{"formula": "amorphous In-Ga-Zn oxide (In:Ga:Zn = 3:1:1)", "case": "In atom (bonded to 6 O; 2.31 Å from the defect) at an O vacancy holding one H (charge -1; as H on metal; the missing O was bonded to 2 In and 1 Ga; nearest metals In at 2.0 Å, Ga at 2.2 Å, In at 2.3 Å, In at 3.4 Å and Ga at 3.6 Å)", "xc": "r²SCAN", "remark": "not checked against measurements; a learned potential made the glass; metals trap two of the electrons, and in HSE06 such forms are almost never as stable as charge +1; without the cell's charged background, about 0.2 eV higher per unit of positive charge; with the core hole its sign may differ", "initial-state contribution to the In 1s binding energy shift from the average over In atoms in the defect-free film [eV]": 0.48, "In 1s binding energy shift in the initial-state approximation, relative to the same atom without the defect [eV]": 0.18}
{"formula": "GaN (gallium(III) nitride)", "case": "As-Fe pair (As_N–Fe_Ga), charge +1, spin 2, about C3v symmetry, nucleus: Fe with 3 N at 1.91 Å and 1 As at 2.30 Å, part of the defect and with the most spin", "xc": "PBEsol on HSE06 geometries", "remark": "transition-metal guests' couplings missed their lab check; may be spin-contaminated; the orbital term is left out, and may be large", "isotropic ⁵⁷Fe hyperfine coupling constant A_iso [MHz]": -8.74, "⁵⁷Fe dipolar hyperfine parameter A_dip (A∥ = A_iso + 2A_dip) [MHz]": -3.47}
{"formula": "diamond (carbon)", "case": "O-Sn pair (O_C–Sn_C), charge +1, spin 1/2, about Cs symmetry, nucleus: C with 4 C at 1.53 to 1.55 Å, 2.35 Å from the atom with the most spin", "xc": "r2SCAN on HSE06 geometries", "remark": "in a test radical the isotropic part was over 25% off the all-electron value", "isotropic ¹³C hyperfine coupling constant [MHz]": 23.7, "axial component b of the carbon-13 hyperfine tensor (A∥ = a + 2b) [MHz]": 3.18}
{"formula": "rock-salt TaC", "sg": "Fm-3m", "case": "W migration by the vacancy mechanism, path: the lowest for long-range travel, on Ta's site, paired with a vacancy of Ta", "xc": "r²SCAN", "remark": "not checked against measurements", "migration energy barrier [eV]": 5.00}
{"formula": "ferroelectric Pca2_1 HfO2(001) film sandwiched between N-terminated WN(0001) electrodes under short-circuit conditions", "case": "8 cation layers thick, NiAs-type WN strained to match the film, abrupt interfaces, single domain, polarization referenced to cubic fluorite", "xc": "PBEsol on r2SCAN+rVV10 geometries", "remark": "the same calculation in r2SCAN+rVV10 missed its lab check; the electrode is strained by up to 6.7%; an electrode reconstructed; includes any change in the interface's bonding", "change in electron barrier height on polarisation reversal (pointing away from the electrode minus towards it) [eV]": -3.00}
{"formula": "Ni (nickel)", "sg": "Fm-3m", "case": "vacancy-trapped boron, ferromagnetic state, B–Ni coordination number 8", "xc": "RPBE", "B vibrational energy ħω (lowest of three modes, frozen host lattice) [meV]": 26, "second-lowest of the three local vibrational mode energies of B (host atoms fixed) [meV]": 31, "energy of the highest of the three local vibrational modes of B in a frozen host lattice [meV]": 31}
{"formula": "Rh (metallic rhodium)", "sg": "Fm-3m", "case": "randomly distributed substitutional Ag on Rh sites, concentration of 12.0 per 100 host sites, no thermal vibrations, isotropic average", "xc": "r2SCAN + Kubo-Greenwood on PBEsol geometries", "residual resistivity ρ_0 [micro-ohm cm]": 26.0, "ρ_res/c (c = defect concentration) [μΩ cm per % of sites]": 2.2}
{"formula": "amorphous ternary oxide containing gallium and zinc in a mole ratio of 1 to 1", "case": "Zn atom (bonded to 4 O; 2.64 Å from the defect) at an O vacancy with one H 2.2 Å away (charge -1; as H on metal; the missing O was bonded to 2 Ga and 2 Zn; the metals nearest to the vacant site are Ga at 1.4 Å, Ga at 1.6 Å, Zn at 2.1 Å, Zn at 2.6 Å and Zn at 2.7 Å)", "xc": "r²SCAN", "remark": "such values missed their lab check; a learned potential made the glass; metals trap two of the electrons", "⁶⁷Zn quadrupolar coupling constant C_Q [MHz]": 36.3, "η (EFG)": 0.50}
{"formula": "reaction CuI* → Cu* + I* on Al-terminated θ-CuAl2(001) precovered with 6.2 C2H5 per nm²", "case": "cell cross-section 1.46 nm^2", "xc": "harmonic transition-state theory on optB88-vdW//rev-vdW-DF2", "remark": "the same calculation in rev-vdW-DF2 missed its lab check on clean surfaces' barriers; the surface itself rearranges; the layer rearranges into a higher form than its reference, and a lower one may exist; the layer has a lower arrangement that the search missed; the barrier may be too high, as the path starts above the reactants' lowest state; the saddle has no imaginary mode on a rigid slab", "log10 of the forward rate coefficient in s⁻¹ at 200 °C": 4.9, "log10 of the forward rate coefficient in s⁻¹ at 300 °C": 6.2, "log10 of the forward rate coefficient in s⁻¹ at 400 °C": 7.0}
{"formula": "H interstitial in amorphous In-Hf-O (In:Hf = 5:1)", "case": "number of atoms: 155, sample index: 4, Fermi level: CBM, reference: ½H2", "xc": "HSE06 (relaxed in HSE06)", "remark": "a learned potential made the glass; not checked against measurements; includes a lasting rearrangement of the glass", "formation energy of a hydroxyl with two nearby trapped electrons at the most stable site in charge state -1 [eV]": -0.82}
{"formula": "pristine Cu(111)", "case": "surface Cu atom (bonded to H and 9 Cu; level with the adsorbate-free surface's top heavy atom; one of 2 alike) beside the adsorbed product of the step AlHMe2 → AlMe2* + H*, surface coverage 1.14 nm⁻²", "xc": "r2SCAN ΔSCF on r2SCAN+rVV10 geometries", "remark": "its lab check passed, but had no case like this; the product may have lower forms", "Cu 2p3/2 core-level binding energy (CLBE, Fermi-level reference, aligned to one measured peak) [eV]": 932.69, "Cu 2p3/2 binding energy shift relative to the substrate peak [eV]": -0.12, "initial-state contribution to the substrate-referenced copper 2p3/2 binding-energy shift [eV]": -0.19, "Cu 2p3/2 core-level shift from the substrate line (final-state part only) [eV]": 0.07}
{"formula": "hydroxylated (001) surface of monoclinic HfO2 with 7.6 bridging OH groups per nm²", "case": "surface O atom (bonded to Hf, and to Hf of the adsorbate; 0.7 Å above the adsorbate-free surface's top heavy atom) beside the adsorbed product of the step O-H* + (O)2HfCl2* → (O)3HfCl* + HCl (earlier: HfCl4 binds at O-H and loses Cl as HCl, then the grafted group loses Cl as HCl to another O-H), surface coverage 0.95 nm⁻²", "xc": "PBEsol ΔSCF on r2SCAN+rVV10 geometries", "remark": "its lab check passed, but had no case like this; the product may have lower forms", "O 1s binding energy (referenced to the vacuum level of the adsorbate-free surface, calibrated to one measured line) [eV]": 534.57, "O 1s binding energy shift relative to the substrate peak [eV]": -0.83}
{"formula": "InP (indium(III) phosphide)", "case": "Be-O pair (Be_In–O_P), charge +2, Cs symmetry, local vibrational mode: the 7th highest of 8 found about its light atoms, in a phonon gap", "xc": "r²SCAN", "remark": "its lab check passed, but had no case like this", "harmonic wavenumber shift Δν on substituting ¹⁸O for ¹⁶O at the defect's oxygen site [cm^-1]": -1.6}
{"formula": "reaction SiH3Cl* → SiH3* + Cl* on Si-terminated CoSi2(111) precovered with 2.7 Me-amd per nm²", "case": "1.49 nm² cell, Me-amd: N,N'-dimethylacetamidinate", "xc": "RPBE//rev-vdW-DF2", "remark": "the layer has a lower arrangement that the search missed; the saddle is mainly another motion than the bond's breaking; the clean surface's cell may differ in width; it binds differently on the clean surface", "TS energy shift, covered minus clean surface, gas-referenced [eV]": 0.56}
{"formula": "orthorhombic Sb2Se3", "sg": "Pnma", "case": "interstitial Au", "xc": "HSE", "remark": "this charge state isn't settled", "shortest Au–Se bond length, q = +3 [Å]": 2.51, "shortest Au–Se bond length, q = +1 [Å]": 2.39, "shortest Au–Se bond length, q = -1 [Å]": 2.68}
{"formula": "hydroxylated α-Al2O3(0001) termination with 15.3 μ-OH/nm²", "case": "C atom (in a molecule with no bond to the surface; bonded to 2 C; one of 2 alike) of intact adsorbed 3-hexyne, surface coverage 0.73 nm⁻²", "xc": "HSE06 ΔSCF on r2SCAN+rVV10 geometries", "C 1s binding energy (referenced to the vacuum level of the adsorbate-free surface, calibrated to one measured line) [eV]": 289.20}